Simulation summary

[r2SCAN+rVV10] triclinic C16H17NO4S2 (P-1, triclinic): n(C 2p) per atom summed over filled states = 2.7, occupied C 2p band centre relative to the VBM = -5.58 eV, n(H 1s) per atom summed over filled states = 0.7, occupied H 1s band centre relative to the VBM = -5.82 eV, n(O 2p) per atom summed over filled states = 4.3, occupied O 2p band centre relative to the VBM = -4.41 eV
[r²SCAN] monoclinic SrP2O6 (P21/c, monoclinic): n(P 3p) per atom summed over filled states = 1.1, occupied P 3p band centre relative to the VBM = -5.40 eV, n(O 2p) per atom summed over filled states = 5.1, occupied O 2p band centre relative to the VBM = -2.51 eV
[r²SCAN] triclinic Na2SnGe2O6(OH)2 (P-1, triclinic): n(Sn 5s) per atom summed over filled states = 0.6, occupied Sn 5s band centre relative to the VBM = -6.32 eV, n(Sn 5p) per atom summed over filled states = 0.9, occupied Sn 5p band centre relative to the VBM = -3.76 eV, n(Ge 4s) per atom summed over filled states = 0.6, occupied Ge 4s band centre relative to the VBM = -7.18 eV
[r2SCAN+rVV10] tetragonal Cs2Sr2BiAs (P4mm, tetragonal): n(As 4s) per atom summed over filled states = 1.8, occupied As 4s band centre relative to the VBM = -8.62 eV, n(As 4p) per atom summed over filled states = 4.9, occupied As 4p band centre relative to the VBM = -0.59 eV
[r2SCAN+rVV10] triclinic Rb2NbS3 (P-1, triclinic): n(Rb 4p) per atom summed over filled states = 6.0, occupied Rb 4p band centre relative to the VBM = -11.27 eV, n(Nb 4d) per atom summed over filled states = 4.0, n(S 3p) per atom summed over filled states = 4.8, occupied S 3p band centre relative to the VBM = -2.90 eV
[r²SCAN] cubic RuIrZnSn (F-43m, cubic): n(Sn 5s) per atom summed over filled states = 1.3, occupied Sn 5s band centre relative to E_F = -8.81 eV, n(Sn 5p) per atom summed over filled states = 2.8, occupied Sn 5p band centre relative to E_F = -4.56 eV
[r2SCAN+rVV10] BiCu2AlSe4 (I-42m): n(Bi 6s) per atom summed over filled states = 2.0, occupied Bi 6s band centre relative to the VBM = -11.06 eV, n(Bi 6p) per atom summed over filled states = 2.3, n(Cu 3d) per atom summed over filled states = 9.8, occupied Cu 3d band centre relative to the VBM = -1.84 eV, n(Al 3p) per atom summed over filled states = 1.7
[r²SCAN] tetragonal SrMoMnP2 (I-4m2, tetragonal): n(Mo 4d) per atom summed over filled states = 5.6, occupied Mo 4d band centre relative to E_F = -2.67 eV, n(Mn 3d) per atom summed over filled states = 5.7, occupied Mn 3d band centre relative to E_F = -2.84 eV, n(P 3p) per atom summed over filled states = 4.0, occupied P 3p band centre relative to E_F = -3.95 eV
[r²SCAN] monoclinic La6Ru2Ge (C2/c, monoclinic): n(Ge 4s) per atom summed over filled states = 1.4, occupied Ge 4s band centre relative to E_F = -7.87 eV, n(Ge 4p) per atom summed over filled states = 2.9, occupied Ge 4p band centre relative to E_F = -1.69 eV
[r²SCAN] orthorhombic Ca2CoB10 (Pbam, orthorhombic): n(Co 3d) per atom summed over filled states = 7.6, occupied Co 3d band centre relative to E_F = -2.76 eV, n(B 2p) per atom summed over filled states = 2.6, occupied B 2p band centre relative to E_F = -4.45 eV
[r²SCAN] monoclinic CaMnGe2 (P21/m, monoclinic): n(Mn 3d) per atom summed over filled states = 5.7, occupied Mn 3d band centre relative to E_F = -2.97 eV, n(Ge 4s) per atom summed over filled states = 1.5, occupied Ge 4s band centre relative to E_F = -9.02 eV, n(Ge 4p) per atom summed over filled states = 3.4, occupied Ge 4p band centre relative to E_F = -3.14 eV
[r²SCAN] HfRuIrGa (F-43m): n(Hf 5d) per atom summed over filled states = 2.9, occupied Hf 5d band centre relative to E_F = -3.85 eV, n(Ru 4d) per atom summed over filled states = 7.4, occupied Ru 4d band centre relative to E_F = -2.88 eV, n(Ir 5d) per atom summed over filled states = 8.0, occupied Ir 5d band centre relative to E_F = -3.83 eV